DFT results

HSE gives the (101) surface of monoclinic Cd1 Cu2 Ge1 S2 Se2 (C2, #5) (CuS termination above CdGeSe$_2$, from the bulk band edges) a conduction band minimum below the vacuum level of 4.61 eV.
r2SCAN with HSE06 band edges predicts that sulfur-site nitrogen in monoclinic ordered CuInTe$_{0.5}$S$_{1.5}$ (C2, #5) (2b site (0, 0.2, 0.5)) has an unpaired electron number in the q = 0 state of 1 and an unpaired electron number in the q = -1 state of 0.00.
r2SCAN with HSE06 band edges predicts that a nitrogen monovacancy in orthorhombic Li1 N3 Si2 (Cmc2$_1$, #36) (Wyck. 4a, frac. coords. 0 0.23 0.57, most defect-favoring growth limit) (remark: further charges may be stable) has a defect formation energy at the valence band maximum (q = -3) of 18.57 eV.
PBE0 predicts that a complex of aluminum-site zinc and an aluminum monovacancy in α-Al$_2$O$_3$ (R$\bar{3}$c, #167) (remark: Zn_Al–v_Al(+1) can rearrange into a lower defect; Zn_Al–v_Al can rearrange into a lower defect; the host may rearrange around v_Al(+1); v_Al can rearrange into a lower defect) has a binding energy of the complex (positive if bound) for Zn$_\text{Al}^{0}$ + V$_\text{Al}^{+1}$ -> (Zn$_\text{Al}$–V$_\text{Al}$)$^{+1}$ of 0.44 eV.